Hf₃Te₂ (I4/mmm, No. 139), I at the Te position, on 1 of 10 sublattice sites by DFT (r2SCAN) -> DOS near E_F (about ±0.4 eV) 0.502 states/eV per atom
Hf₂Mn₃Fe (R-3m, No. 166), neutral Mn antisite on the Fe site, periodic cell with 24 atoms by DFT (r2SCAN) (remark: doubtful: the average over energy may be far from the value at the Fermi level itself, and can even change the other way) -> DOS near E_F (about ±0.4 eV) 0.821 states/eV per atom
SrCo2Ga3 (Cmcm), neutral Co interstitial, 24-atom cell by optB88-vdW -> DOS near E_F (about ±0.4 eV) 0.788 states/eV per atom, DOS spin polarization near E_F -11.77 %, total spin moment per cell 1.977 Bohr magnetons, maximum local spin moment 1.160 Bohr magnetons
filled skutterudite EuFe₄Sb₁₂, neutral Fe self-interstitial, periodic cell with 34 atoms by DFT (r2SCAN) (remark: not the ground state; doubtful) -> DOS near E_F (about ±0.4 eV) 0.455 states/eV per atom, DOS spin polarization near E_F 59.30 %, total spin moment per cell 18 Bohr magnetons, maximum local spin moment 6.974 Bohr magnetons
La₄BiAsSe₂ (P2/m, No. 10), neutral La self-interstitial, periodic cell with 32 atoms by DFT (PBEsol) -> DOS near E_F (about ±0.4 eV) 0.504 states/eV per atom
Mg₄IrPdIn₂ (P-6m2, No. 187), neutral Ir vacancy defect, periodic cell with 32 atoms by hybrid DFT (HSE06) -> DOS near E_F (about ±0.4 eV) 0.356 states/eV per atom
Fe₄Co₃PtNi₂ (Amm2, No. 38), neutral Pt vacancy defect, periodic cell with 50 atoms by N12 -> DOS near E_F (about ±0.4 eV) 1.152 states/eV per atom, DOS spin polarization near E_F -34.84 %, total spin moment per cell 80.94 Bohr magnetons, maximum local spin moment 2.635 Bohr magnetons
ScZrRu₂ (Fm-3m, No. 225) by DFT (PBEsol) (remark: doubtful: the average over energy may be far from the value at the Fermi level itself, and can even change the other way) -> DOS near E_F (about ±0.4 eV) 0.501 states/eV per atom
VMoPt₁₄ (P4/mmm, No. 123), neutral Pt vacancy defect (site 1 of 5), periodic cell with 32 atoms by hybrid DFT (HSE06) (remark: doubtful: the cells may be in different spin or electronic states, so their differences needn't come from the stated change) -> DOS near E_F (about ±0.4 eV) 0.666 states/eV per atom, DOS spin polarization near E_F -22.77 %, total spin moment per cell 1.825 Bohr magnetons
Cs3RbK2Bi2 (P3m1), neutral F interstitial, 32-atom cell by DFT (r2SCAN) (remark: doubtful) -> DOS near E_F (about ±0.4 eV) 1.111 states/eV per atom
ZrWTi₃C₅ (R3m, No. 160), Lu at the Zr position, on 1 of 4 sublattice sites by r2SCAN+rVV10 -> DOS near E_F (about ±0.4 eV) 0.227 states/eV per atom
Fe₂Co₂Al₇ (C2/m, No. 12), Pt at the Fe position, on 1 of 6 sublattice sites by hybrid DFT (HSE06) (remark: doubtful: the run may have ended in a false, metastable or unconverged electronic or spin state) -> DOS near E_F (about ±0.4 eV) 0.190 states/eV per atom, DOS spin polarization near E_F 3.50 %, total spin moment per cell 13.02 Bohr magnetons, maximum local spin moment 2.384 Bohr magnetons
TaNb₃W₂C₃ (P3m1, No. 156), neutral W antisite on the Ta site, periodic cell with 36 atoms by HSEsol -> DOS near E_F (about ±0.4 eV) 0.309 states/eV per atom
IrCuZn₆ (Pmm2, No. 25), neutral Ir antisite on the Zn site (site 3 of 4), periodic cell with 32 atoms by hybrid DFT (HSE06) -> DOS near E_F (about ±0.4 eV) 0.273 states/eV per atom
Nb₄CoAs (P4/mcc, No. 124), neutral Co antisite on the Nb site, periodic cell with 24 atoms by DFT (r2SCAN) -> DOS near E_F (about ±0.4 eV) 0.797 states/eV per atom
BaCoSi (P4/nmm, No. 129), neutral Ba self-interstitial, periodic cell with 24 atoms by DFT (PBEsol) -> DOS near E_F (about ±0.4 eV) 0.755 states/eV per atom, maximum local spin moment 0.000 Bohr magnetons
YPt₃As (I4mm, No. 107) by optB88-vdW -> DOS near E_F (about ±0.4 eV) 0.436 states/eV per atom
PtCu₆Zn (P4/mmm, No. 123), neutral Zn antisite on the Cu site (site 1 of 2), periodic cell with 32 atoms by DFT (PBEsol) -> DOS near E_F (about ±0.4 eV) 0.287 states/eV per atom
Zr2V3W (R-3m) by r2SCAN+D3(BJ)-ATM+SOC -> DOS near E_F (about ±0.4 eV) 1.335 states/eV per atom
Nb₆WIr (Amm2, No. 38), Sn at the Nb position (site 1 of 4), on 1 of 24 sublattice sites by hybrid DFT (HSE06) -> DOS near E_F (about ±0.4 eV) 0.502 states/eV per atom
B19 MoPt by TPSS -> DOS near E_F (about ±0.4 eV) 0.677 states/eV per atom
Mg₄Pd₅Au₄ (P-1, No. 2), Zn at the Pd position (next to 3 Au, 5 Mg and 4 Pd), on 1 of 10 sublattice sites by DFT (LDA) -> DOS near E_F (about ±0.4 eV) 0.325 states/eV per atom
La₂Au₄GaSi₃ (P-4m2, No. 115) by DFT (PBEsol) -> DOS near E_F (about ±0.4 eV) 0.355 states/eV per atom
Nb2Ru3Ni3Al4 (P1), neutral Al vacancy (next to 5 Al, 1 Nb, 4 Ni and 4 Ru), 36-atom cell by WC -> DOS near E_F (about ±0.4 eV) 0.537 states/eV per atom
Rh7Pt (Fm-3m), Zn substituting for Pt, 1 in 4 by DFT (PBEsol) -> DOS near E_F (about ±0.4 eV) 1.362 states/eV per atom
La₃Ir₇Rh₂ (C2/m, No. 12) by r2SCAN+rVV10 -> DOS near E_F (about ±0.4 eV) 0.824 states/eV per atom
Pd₇Cu (Fm-3m, No. 225) by hybrid DFT (HSE06) (remark: doubtful) -> DOS near E_F (about ±0.4 eV) 0.980 states/eV per atom
Fe₇Ir (P4/mmm, No. 123), Ag at the Ir position, on 1 of 4 sublattice sites by DFT (r2SCAN) -> DOS near E_F (about ±0.4 eV) 0.639 states/eV per atom, DOS spin polarization near E_F -50.54 %, total spin moment per cell 78.87 Bohr magnetons, maximum local spin moment 2.938 Bohr magnetons
Ta₃Nb₅C₄N₄ (Cm, No. 8), P at the N position (site 4 of 4), on 1 of 12 sublattice sites by DFT (r2SCAN) -> DOS near E_F (about ±0.4 eV) 0.378 states/eV per atom
YScAl₂ (P4/mmm, No. 123) by vdW-DF-cx -> DOS near E_F (about ±0.4 eV) 0.486 states/eV per atom, isotropic shear modulus μ (Hill approximation) 37.13 GPa, VRH Young's modulus 94.89 GPa, VRH Poisson's ratio 0.278, longitudinal sound velocity v_l (polycrystalline) 5.706 km/s, shear sound speed (polycrystalline) 3.165 km/s
CaAg₂In₂ (Fmmm, No. 69), Ga at the In position (5-fold site), on 1 of 12 sublattice sites by DFT (PBEsol) -> DOS near E_F (about ±0.4 eV) 0.448 states/eV per atom
LaIr₂O₆ (P-31m, No. 162) by DFT (PBEsol) -> DOS near E_F (about ±0.4 eV) 0.627 states/eV per atom, DOS spin polarization near E_F -13.58 %, maximum local spin moment 0.664 Bohr magnetons